When the lonsdaleite-type Sn(0001) surface (d_slab = 11.3 Å, hydrogen termination) is calculated with PBE (remark: doubtful: it includes the strain energy of another functional's geometry), the surface energy referenced to the bulk and molecular H2 is 0.383 J m⁻².

When the Ni2GeSi(110) surface (Pmm2) (4.5 Å thick film) is calculated with LDA, the mean density of states in a window of roughly ±0.2 eV centred on E_F is 0.411 states/eV per atom.

We ran PBEsol on the Hf2TiN3(10-10) surface (P-3m1) (5.4 Å thick film) and found that its mean density of states in a window of roughly ±0.2 eV centred on E_F is 0.433 states/eV per atom.

We ran r2SCAN+SOC on Zr2TaNb5N5 (Pmm2) and found that its mean density of states in a window of roughly ±0.4 eV centred on E_F is 0.548 states/eV per atom.

We ran AM05 on Cd2Mg2S3Te (Pm) (remark: doubtful: it includes the strain energy of another functional's geometry) and found that its formation energy per atom is -0.82 eV/atom.

We ran PBE+D3(BJ) on Bi3SbTe6 (Cm) (remark: doubtful: the gap is so narrow that the bands may be crossed or inverted) and found that its calculated direct gap E_g,dir is 0.136 eV.

When MoRu (P-6m2) (at a (0001) biaxial strain of +1.2%) is calculated with PBEsol, the mean density of states in a window of roughly ±0.4 eV centred on E_F is 0.971 states/eV per atom.

When BaCaZr2O6 (Fm-3m) is calculated with MACE-MPA-0+D3(BJ) (machine-learned potential), the θ_D^el is 557.0 K.

We ran PBEsol on Fe substituting for Ni in Ni2TlS2 (I4/mmm) (1 in 10) and found that its cell parameter a is 3.707 angstrom, its lattice parameter c is 12.63 angstrom, its average distance from the impurity site to the 4 nearest atoms is 2.190 angstrom and its per-atom volume change ΔV/V_0 is 0.205 %.

We ran PBEsol on Sb_Sn (site 2 of 3) in SnGe (P3m1) (substitution level 1/12) and found that its mean density of states in a window of roughly ±0.4 eV centred on E_F is 0.182 states/eV per atom.

When a sheet of CdI2-type HfS2 (1 layer thick) is calculated with HSE06@PBE, the valence band maximum below the vacuum level is 6.89 eV.

When the Ni2Cu3(001) surface (C2/m) (8.0 Å thick film) is calculated with r2SCAN+rVV10, the calculated energy gap is 0.00 eV.

We ran PBEsol on O_N (site 4 of 4) in alpha-Si3N4 (P31c) (substitution level 1/16) and found that its substitutional energy is 1.22 eV.

When InGaAlN3 (P21) is calculated with PET-OMAD-S+D3(BJ) (machine-learned potential), the θ_D^el is 557.2 K.

When La3NbO7 (Cmcm) is calculated with PBEsol (remark: doubtful: it includes the strain energy of another functional's geometry), the formation energy per atom is -3.37 eV/atom.

We ran PBEsol on Ti substituting for Sb (site 1 of 3) in a sheet of BiSb3Te6 (1 in 6) (remark: doubtful) and found that its E_vac − E_F is 4.43 eV.